1. TiTaMo6 (space group P4/mmm, No. 123): PBE theoretical energy gap 0.00 eV